First-principles data

## Pb2In4Hg2Mn (C2/m)
r2SCAN meta-GGA results
largest atomic moment: 4.23 μB
magnetisation: 0.00 T
size of the spin polarisation at Fermi level: 0.00 %
lead of parallel spins over the best other order: -15 meV per magnetic atom